Simulation summary

MoSSe, 2D slab by DFT (PBE) => calculated largest spacing between adjacent energy levels near the Fermi level 1.500 eV, calculated energy gap between occupied and unoccupied states 1.500 eV
K2PtH4(100) (I4/mmm, tetragonal), 8.5 Å slab by HSE06@PBE => ionisation energy 5.91 eV